crystal, system, theory, result
gaseous ScCl3(CO)⁻, "doublet, anion of: carbonyltrichloroscandium", ωB97X-D3(BJ), shortest Sc-Cl distance (center to ligand) 2.367 Å; longest Sc-Cl distance (center to ligand) 2.380 Å; Sc-C distance 2.185 Å; smallest C-Sc-Cl angle 103 degrees; largest C-Sc-Cl angle 112 degrees; smallest Cl-Sc-Cl angle 110 degrees
gaseous ScCl2Br⁺, "doublet, cation of: bromodichloroscandium", ωB97X-D3(BJ), shortest Sc-Cl distance (center to ligand) 2.190 Å; longest Sc-Cl distance (center to ligand) 2.294 Å; Sc-Br distance 2.518 Å; smallest Br-Sc-Cl angle 71 degrees; largest Br-Sc-Cl angle 119 degrees; Cl-Sc-Cl angle 120 degrees
gaseous ScCl3(NHMe2)⁺, "doublet, in loosely held pieces, cation of: trichloro(dimethylamine)scandium", ωB97X-D3(BJ), shortest Sc-Cl distance 2.229 Å; Sc-N distance 4.130 Å
gaseous ScCl3(NH3)⁻, "doublet, anion of: amminetrichloroscandium", ωB97X-D3(BJ), shortest Sc-Cl distance (center to ligand) 2.415 Å; longest Sc-Cl distance (center to ligand) 2.465 Å; Sc-N distance 2.377 Å; smallest Cl-Sc-Cl angle 110 degrees; largest Cl-Sc-Cl angle 133 degrees; smallest Cl-Sc-N angle 80 degrees
gaseous ScCl3(OMe2)⁺, "doublet, cation of: trichloro(dimethyl ether)scandium", ωB97X-D3(BJ), shortest Sc-Cl distance (center to ligand) 2.227 Å; longest Sc-Cl distance (center to ligand) 2.379 Å; Sc-O distance 2.059 Å; smallest Cl-Sc-Cl angle 67 degrees; largest Cl-Sc-Cl angle 125 degrees; smallest Cl-Sc-O angle 111 degrees